At the OFR2 level, the Ca-Ag-Ga compound Ca3Ag2Ga9 [Immm, orthorhombic] shows a crystal density of 6.09 g/cc and a N(EF) of 0.18 per eV per atom.